U<sub>4</sub>FeSi<sub>3</sub> [#140], temperature: 1600
functional: PET-OMat
spread in axial thermal expansivity (largest minus smallest) from 300 to 1600 K, by molecular dynamics with a foundation-model potential: 5.0 ppm/°C

U<sub>4</sub>BC<sub>3</sub> [#12], temperature: 1600
functional: PET-OMat
spread in axial thermal expansivity (largest minus smallest) from 300 to 1600 K, by molecular dynamics with a foundation-model potential: 2.7 ppm/°C

GeNb<sub>2</sub>O<sub>7</sub> [#15], temperature: 1600
functional: PET-MAD
spread in axial thermal expansivity (largest minus smallest) from 300 to 1600 K, by molecular dynamics with a foundation-model potential: 3.6 ppm/°C